Calculated properties

BaCaTe2 (space group R-3m); rMS-RPBEl; heat of formation -1.78 eV per atom
orthorhombic As3Au4Ca4P (space group Fmm2); r2SCAN+SOC; heat of formation -0.98 eV per atom
LaAgIn5 (space group P4/mmm); TM; heat of formation -0.30 eV per atom
trigonal As2BaO8Zr (space group P-3m1); SevenNet-l3i5 (machine-learned potential); heat of formation -2.15 eV per atom
triclinic As2BeMgP2Sn2 (space group P1); r2SCAN; heat of formation -0.32 eV per atom
stannite Cu2S4SiZn; r2SCAN; heat of formation -0.69 eV per atom
tetragonal AlGeLa (space group I41md); r2SCAN+rVV10; heat of formation -0.82 eV per atom
trigonal In7Sn2 (space group P-31m); OFR2; heat of formation 0.03 eV per atom